DFT results

Q: What does rev-vdW-DF2 give for AlF_ads + H_ads → Al_ads + HF_ads on the (100) surface of rhodium (remark: this method puts whole depositions too far uphill)?
A: The reaction energy with each species adsorbed separately is 2.10 eV.

Q: What does rev-vdW-DF2 give for the reaction SiH3Cl* → SiH2Cl* + H* on Si-terminated CoSi2(111) precovered with 6.3 CH2CHCH2 per nm² (1.12 nm² cell) (remark: not checked against measurements; the surface itself rearranges; the layer rearranges into a higher form than its reference, and a lower one may exist; the search may have missed a lower arrangement of the layer)?
A: The reaction energy with each species adsorbed separately is 0.55 eV.

Task: estimate the ωB97M-V//r2SCAN+rVV10 result for the ligand transfer F* + SiCl3(CH3) → Cl* + SiFCl2(CH3), which hands Cl to a top Mg atom (originally bonded to 5 F) on MgF₂(110) facet (in-plane supercell area: 1.58 nm2) (remark: not checked against measurements; the ligand ends on another atom).
Answer: net reaction energy including product desorption, relative to the separated reactants -0.18 eV and desorption energy of the volatile product 0.52 eV

Q: What does optB88-vdW//rev-vdW-DF2 give for the reaction Al(C₂H₅)₃Cl* + RuCl(CO)₃* → Al(C₂H₅)₂Cl* + Ru(C₂H₅)Cl(CO)₃* on the Al/Ru-terminated RuAl(110) surface (remark: this method puts whole depositions too far uphill; a bond is so stretched that an adsorbate may be little more than its pieces; a ligand is bound by another atom than usual)?
A: The reaction energy with each species adsorbed separately is -1.11 eV.

Task: estimate the HSE06-D3(BJ)//r2SCAN+rVV10 result for the etch step (*C)3CH + O(g) → (*C)3C• + OH(g) (O• taking H) on diamond(111), with one H on each top C atom (0.88 nm² cell) (remark: not checked against measurements; other bonds change too).
Answer: net reaction energy including product desorption, relative to the separated reactants -0.13 eV, energy of the adsorbed products relative to the separated reactants, before desorption -4.36 eV and desorption energy of the volatile product 4.23 eV

Task: estimate the rev-vdW-DF2//r2SCAN+rVV10 result for the reaction SiH2Cl* → SiHCl* + H* (decomposition of an adsorbed fragment; the group's H moves to a surface Si atom that is three or more bonds from its site, and its Si atom bonds to a surface Si atom that is two bonds from its site) at the two atoms of one dimer (Si-SiH2Cl and Si-Cl) on otherwise clean silicon (001) surface with 2×1 periodicity and a single germanium atom immediately below the reaction site (2.36 nm² simulation cell) (remark: not checked against measurements; a bare dimer is flat rather than buckled in some state; the reference surface relaxed to a lower form).
Answer: E_rxn -0.28 eV

Task: estimate the r2SCAN+rVV10//rev-vdW-DF2 result for the reaction CHCHCCHCH* → CHCHCCHC* + H* on Al-terminated NiAl(100) (remark: not checked against measurements).
Answer: reaction energy with each species adsorbed separately 0.98 eV

Task: estimate the PBE0-D3(BJ) on r2SCAN+rVV10 geometries result for the reaction Si-O + H2 → Si-H + H-O of one molecule with one Si-O bond in glassy SiO₂ of low density (site selected for a low-lying product state, Si–O distance 1.64 Å, first shell of 4 O for the attacked Si and 2 Si for the leaving O, Si–O–Si = 134°) (remark: the same calculation in r2SCAN+rVV10 missed its lab check on reaction energies; the glass is a bond-switching model).
Answer: ΔE_r with respect to the isolated gas molecule and the empty glass host (exothermic if < 0) 0.27 eV

Q: What does rev-vdW-DF2 give for the ring-opening step cyclo[CCCHCHCH]* -> CCHCHCHC* on the Pt(111) surface (remark: not checked against measurements)?
A: The reaction energy with each species adsorbed separately is -1.36 eV.

Q: What does r2SCAN on r2SCAN+rVV10 geometries give for the reaction Y-O + HBr → Y-Br + H-O of one molecule with one Y-O bond in vitreous Y₂O₃ (at one 2.28 Å bond picked for a low transition state and for a low product, with the attacked Y bonded to 5 O, and the leaving O to 4 Y at angles of 92°, 92° and 132° to the bond) (remark: the same calculation in r2SCAN+rVV10 missed its lab check on reaction energies; a learned potential made the glass; other bonds change too; the search is unsure in glasses with a metal; the molecule falls apart with no barrier; the attacked bond doesn't fully break; includes a lasting rearrangement of the glass)?
A: The ΔE_r with respect to the isolated gas molecule and the empty glass host (exothermic if < 0) is -1.25 eV.

Task: estimate the rev-vdW-DF2 result for the reaction SiF* + H* → HF* + Si* on Si-terminated ZrSi2(021) (axes c < a < b) (remark: not checked against measurements).
Answer: reaction energy with each species adsorbed separately 1.63 eV

Task: estimate the rev-vdW-DF2 result for H₂O* + F* → HF* + OH* on Ru(0001) (11.8 F/nm² precoverage) (periodic surface cell of 1.02 square nanometres) (remark: not checked against measurements; an adsorbed state may be short-lived).
Answer: reaction energy with each species adsorbed separately 0.42 eV

Task: estimate the HSE06-D3(BJ)//r2SCAN+rVV10 result for the etch step (*N)2(*NH)SiF + CHF3(g) → (*N)2SiF2 + *NH(CHF2) (CHF3 breaking the Si-N back bond (to *NH)) on amorphous Si₃N₄ surface bearing 4.3 fluorine atoms and 4.3 NH groups per square nanometer (at the Si atom initially bonded to one F (1.59 Å) and three N (1.69, 1.80, 1.84 Å), 1.69 Å bond cleaved, 1.16 nm² surface cell) (remark: not checked against measurements; its edge-sharing tetrahedra may be unusually reactive; one patch of a glass that a learned potential made; one site of one small amorphous model; other bonds change too; the surface is metastable, as it has a lower form).
Answer: relative energy of the product (separated reactants = 0) -2.44 eV

Q: What does rev-vdW-DF2 on r2SCAN+rVV10 geometries give for the reaction Si-O + CH3OH → Si-OCH3 + H-O of one molecule with one Si-O bond in amorphous SiOCN with 11% H (modelled as Si40O40N18C10H14) (at one 1.62 Å bond picked as typical, with the attacked Si bonded to 2 O and 2 N, and the leaving O to 2 Si at an angle of 130° to the bond) (remark: the same calculation in r2SCAN+rVV10 missed its lab check on reaction energies; the glass is a bond-switching model)?
A: The ΔE_r with respect to the isolated gas molecule and the empty glass host (exothermic if < 0) is 1.23 eV.

Q: What does RPBE//rev-vdW-DF2 give for the reaction CH3* → CH2* + H* on Si-terminated IrSi(011) (axes b < a < c) precovered with 8.9 CH3 per nm² (periodic surface cell of 1.57 square nanometres) (remark: not checked against measurements; the layer has a lower arrangement that the search missed)?
A: The reaction energy with each species adsorbed separately is -0.54 eV.

Task: estimate the r2SCAN+rVV10//rev-vdW-DF2 result for HBr(ads) → Br(ads) + H(ads) on NbSi₂(101̄2) (Si termination) with 6.5 Br nm⁻² preadsorbed (periodic surface cell of 1.53 square nanometres) (remark: not checked against measurements; the surface itself rearranges).
Answer: reaction energy with each species adsorbed separately -0.74 eV

Q: What does rev-vdW-DF2 on r2SCAN+rVV10 geometries give for the reaction La-O + HBr → La-Br + H-O of one molecule with one La-O bond in vitreous La₂O₃ (one La–O bond (2.53 Å, chosen for a low saddle-point energy), La under attack 6-fold coordinated by O, leaving O 4-fold by La at 98°, 106° and 139° to the bond) (remark: the same calculation in r2SCAN+rVV10 missed its lab check on reaction energies; a learned potential made the glass; other bonds change too; the search is unsure in glasses with a metal; the molecule falls apart with no barrier; the attacked bond doesn't fully break; includes a lasting rearrangement of the glass)?
A: The ΔE_r with respect to the isolated gas molecule and the empty glass host (exothermic if < 0) is -2.31 eV.

Q: What does optB88-vdW//rev-vdW-DF2 give for the reaction TiF₄* + SiI₃* → TiF₃* + SiFI₃* on Si/Ti-terminated C54-TiSi₂(131) (axes a < b < c) (remark: this method puts whole depositions too far uphill; an adsorbate has partly split; close to its periodic image, so may depend on the cell's size)?
A: The reaction energy with each species adsorbed separately is 0.19 eV.

Q: What does r2SCAN+rVV10 give for the reaction O-H* + O-SiH2(NHtBu)* → (O)2SiH2* + tBuNH2 (later ligand exchange; following O-H* + SiH2(NHtBu)2 → O-SiH2(NHtBu)* + tBuNH2; the grafted Si is bonded to one O of the surface) on hydroxylated α-Al₂O₃ substrate, (0001) face, bridging OH site density 15.3 nm⁻² (1.37 nm² simulation cell) (remark: not checked against measurements)?
A: The energy of reaction to the separated products, best of the sites examined is 0.46 eV.

Task: estimate the ωB97M-V//r2SCAN+rVV10 result for the reaction GeH4(g) + H* → GeH3* + H2(g) (exchange with a surface group; the molecule's H atom bonds to the surface group's H atom, and the rest of the molecule stays on the surface) at a surface N adatom on H-passivated AlN(0001) (2×2) surface with N adatoms (1.00 nm² simulation cell) (remark: not checked against measurements; the product isn't quite the equation's).
Answer: E(adsorbed products) − E(separated reactants), before desorption 2.30 eV

Q: What does RPBE//rev-vdW-DF2 give for the reaction Ta((CH3)3CN)(HN(CH3)2)N* → Ta((CH3)3CN)N* + HN(CH3)2* on N-terminated ε-TaN(10-11) (remark: this method puts whole depositions too far uphill)?
A: The reaction energy with each species adsorbed separately is -0.02 eV.

Q: What does RPBE//rev-vdW-DF2 give for Ni(PF₃)₄* dissociation to Ni(PF₃)₃* and PF₃* on the mixed Ni/Si termination of NiSi(010) (b < a < c setting) (remark: this method puts whole depositions too far uphill; the surface itself rearranges; may include a sideways shift of the top layer, which this method favours)?
A: The reaction energy with each species adsorbed separately is -0.76 eV.

Q: What does optB88-vdW//rev-vdW-DF2 give for AlH(CH₃)₂* → AlH(CH₃)* + CH₃* on the (110) face of IrAl, Al/Ir-terminated, with 7.8 Cl nm⁻² preadsorbed (periodic surface cell of 1.02 square nanometres) (remark: this method puts whole depositions too far uphill; an adsorbed state may be short-lived; it may split as it lands; the layer rearranges into a higher form than its reference, and a lower one may exist)?
A: The reaction energy with each species adsorbed separately is -0.25 eV.

Q: What does RPBE//r2SCAN+rVV10 give for the reaction SiH2Cl2 → SiH2Cl* + Cl* (dissociative adsorption) on clean (0001) surface of Co (0.84 nm² simulation cell) (remark: not checked against measurements)?
A: The product energy referenced to the separated reactants is -1.04 eV.

Q: What does RPBE//rev-vdW-DF2 give for the reaction Hf(MeCp)2(NH2)* + H* → Hf(MeCp)(NH2)* + MeCpH* on Hf/N-terminated HfN(100) (MeCpH: 1-methylcyclopentadiene) (remark: this method puts whole depositions too far uphill)?
A: The reaction energy with each species adsorbed separately is -0.09 eV.

Q: What does RPBE//rev-vdW-DF2 give for splitting of chemisorbed CH₃CH₂CH into adsorbed CH₃CH₂C and a hydrogen adatom on Al-terminated Ni₂Al₃(101̄1) (remark: not checked against measurements)?
A: The reaction energy with each species adsorbed separately is -0.22 eV.

Q: What does r2SCAN on r2SCAN+rVV10 geometries give for the reaction Zn-O + H2 → Zn-H + H-O of one molecule with one Zn-O bond in vitreous InGaZnO₄ (at a representative 2.05 Å Zn–O bond, with the attacked Zn coordinated by 5 O, and the leaving O by 2 In and 2 Zn at 94°, 101° and 118° to that bond) (remark: the same calculation in r2SCAN+rVV10 missed its lab check on reaction energies; a learned potential made the glass; other bonds change too; the search is unsure in glasses with a metal; reducing the cations instead may be far more favourable)?
A: The ΔE_r with respect to the isolated gas molecule and the empty glass host (exothermic if < 0) is 1.38 eV.

Q: What does r2SCAN+rVV10//rev-vdW-DF2 give for fluorine loss from adsorbed SiFCH₃ (SiFCH₃* → SiCH₃* + F*) on the Mo/Si-terminated (110) slab of tetragonal MoSi₂ (remark: not checked against measurements)?
A: The reaction energy with each species adsorbed separately is 0.01 eV.

Task: estimate the r2SCAN+rVV10 result for the reaction Si-O + NH3 → Si-NH2 + H-O of one molecule with one Si-O bond in vitreous Zn₂SiO₄ (at one 1.6 Å bond chosen for a low-energy saddle point, where the Si under attack has 4 O neighbours and the leaving O has 1 Si and 1 Zn, its other bond lying at 109° to this one) (remark: this method missed its lab check on reaction energies; a learned potential made the glass; other bonds change too; the search is unsure in glasses with a metal; includes a lasting rearrangement of the glass).
Answer: ΔE_r with respect to the isolated gas molecule and the empty glass host (exothermic if < 0) -0.37 eV

Task: estimate the optB88-vdW//rev-vdW-DF2 result for CH₃CH₂CH₂* dissociating to CH₃CH₂CH* + H* on Al/Cu-terminated η2-CuAl(001) (b < c < a) (remark: not checked against measurements).
Answer: reaction energy with each species adsorbed separately 0.42 eV

Q: What does optB88-vdW//rev-vdW-DF2 give for SiCl₂N(CH₃)₂* dissociation into SiClN(CH₃)₂* + Cl* on ScSi(010) (Sc/Si termination, c < a < b setting) (remark: not checked against measurements)?
A: The reaction energy with each species adsorbed separately is -0.50 eV.

Task: estimate the rev-vdW-DF2 on r2SCAN+rVV10 geometries result for the reaction Si-O + HBr → Si-Br + H-O of one molecule with one Si-O bond in amorphous Si₄₂C₁₀O₆₄ cell representing H-free SiOC with 9 at.% C (site selected for a low-lying product state, Si–O distance 1.67 Å, first shell of 4 O for the attacked Si and 2 Si for the leaving O, Si–O–Si = 133°) (remark: the same calculation in r2SCAN+rVV10 missed its lab check on reaction energies; the glass is a bond-switching model).
Answer: ΔE_r with respect to the isolated gas molecule and the empty glass host (exothermic if < 0) -0.72 eV